Computed values

## B2 CoFe, biaxially strained by -3.6% in the (001) plane, cell otherwise fixed
MEAM (force field) results
remark: without LO-TO splitting
highest-frequency Γ mode without LO–TO splitting: 333 cm-1

## TaMo3S5Te3 in Pm, (001) biaxial strain, ε = -1.2%
PBE+D3(BJ) results
longest center-to-vertex distance in the Ta coordination polyhedron: 2.393 Å
ε⊥ (normal to the (001) plane): 0.555 %

## defect chalcopyrite HgGa2S4, uniaxial [001] strain of -1%
PBE+D3(BJ) results
effective mass of electrons: 0.20 mₑ

## Ti3Pb in P63/mmc
DFT-PBEsol results
calculated density: 8.111 g/cm^3
nearest-neighbor distance averaged over all atoms: 2.880 Å
a-axis lattice constant: 5.911 Å
cell parameter along the c axis: 4.747 Å
Pb-site bond length averaged over the 12 nearest neighbours: 2.957 Å

## Si4C3Ge in Amm2
PBE+D3(BJ) results
V/N: 12.5 Å³/atom

## LiGaAs2O7 in C2
DFT-PBE results
Ga-site bond length averaged over the 6 nearest neighbours: 2.002 Å

## BaPbZr2O6 in Pmm2
DFT-PBEsol results
calculated Eg: 3.34 eV

## GaAl3N4 in Cm, (001) biaxial strain, ε = -0.5%
DFT-PBEsol results
longest center-to-vertex distance in the Al coordination polyhedron: 1.906 Å
ε⊥ (normal to the (001) plane): 0.356 %

## Cu3TeS3Cl in R3m, (11-20) biaxial strain, ε = +1%
PW91 results
effective mass of electrons: 0.38 mₑ

## PdNiGeSi in Pm
DFT-r2SCAN results
remark: doubtful: it includes the strain energy of another functional's geometry
formation enthalpy: -0.40 eV atom⁻¹

## LiAg7 in Fm-3m, applied [001]–[110] shear of +3%
PBE+rVV10L results
remark: doubtful: the k-mesh, or the interpolation on it, may be too coarse
electronic DOS in a window of about ±0.2 eV centered on the Fermi energy: 0.292 states/eV per atom

## Pt4GeSi3 in Cmc21
TPSS results
calculated Eg: 0.00 eV

## W4Se5Te3 in P3m1, -0.5% uniaxial strain along [1-100]
PBE+D3(BJ) results
a-axis lattice constant: 3.342 Å
cell parameter along the c axis: 26.29 Å
calculated density: 9.852 g/cm^3
nearest-neighbor distance averaged over all atoms: 2.595 Å
minimum distance from Te to its nearest neighbors: 2.697 Å
longest center-to-vertex distance in the Te coordination polyhedron: 2.708 Å

## V2Te3 in R-3, -2% biaxial strain in the (0001) plane
DFT-PBE results
a-axis lattice constant: 6.718 Å
cell parameter along the c axis: 18.85 Å
calculated density: 6.555 g/cm^3
nearest-neighbor distance averaged over all atoms: 2.744 Å
minimum distance from V to its nearest neighbors: 2.741 Å
longest center-to-vertex distance in the V coordination polyhedron: 3.111 Å

## BiSbSe3 in R3m, at 8 GPa
DFT-PBEsol results
electronic DOS in a window of about ±0.2 eV centered on the Fermi energy: 0.240 states/eV per atom

## HfVO4 in I-4m2, started as I-4m2
DFT-PBE results
remark: doubtful: it includes the strain energy of another functional's geometry
formation enthalpy: -2.83 eV atom⁻¹

## Mo2SeS3, two-dimensional crystal, uniaxial Δa/a0 = +1.6% at fixed transverse dimensions, with a the shortest lattice vector
PW91 results
electron affinity (EA): 4.15 eV

## YSc2InN4 in I-4m2
DFT-PBEsol results
remark: without LO-TO splitting
highest-frequency Γ mode without LO–TO splitting: 509 cm-1

## TiTaWN3 in Pm
optB88-vdW results
formation enthalpy: -1.26 eV atom⁻¹

## Cs2TiF6 in P-3m1, uniaxial [1-100] strain of +2.4%
DFT-PBEsol results
strain energy per atom: 0.891 meV/atom
σ_uniaxial (tensile > 0): 0.762 GPa

## TiSi3O8 in R3m, ε = -4.5% along [1-100], all other strain components zero
DFT-PBEsol results
nearest-neighbor distance averaged over all atoms: 1.633 Å
minimum distance from Ti to its nearest neighbors: 1.779 Å
longest center-to-vertex distance in the Ti coordination polyhedron: 1.829 Å

## TaNbN2 in P-6m2
DFT-PBEsol results
remark: without LO-TO splitting
highest-frequency Γ mode without LO–TO splitting: 666 cm-1

## L10 NiCo
WC+SOC results
net magnetization: 1.14 μB/atom
measured: NiCo (Fm-3m): saturation moment per atom 1.2 μB (extrapolated to 0 K and infinite field, magnetic induction)

## Ba2Sr2Sn3Si5 in Cm
MACE-MPA-0 (machine-learned potential) results
incompressibility: 45 GPa